Simulation summary

When W3Ta8Mo [Immm] is calculated with PET-OMAD-S (machine-learned potential), the volume is 16.8 Å³ per atom.

We ran vdW-DF3-opt1 on YScCu2Ga2 [P-3m1] (9 GPa) and found that its volume is 15.9 Å³ per atom.